Computed values

SnFe3C (Pm-3m, No. 221), In-for-Sn substitution (InSn), 1 out of 8 by HSE06 (remark: doubtful: the cells may be in different spin or electronic states, so their differences needn't come from the stated change) → DOS near E_F (about ±0.4 eV) 0.303 states/eV per atom